Simulation summary

Crystal	Space group	System	Functional	Single-atom krypton binding energy in the host [eV]	Partial atomic volume of a single added Kr atom [Å3]	net cell magnetic moment change ΔM for one added Kr atom [Bohr magnetons]
Mg3BN3	P63/mmc	interstitial Kr	r2SCAN	-5.10	15.1	0.00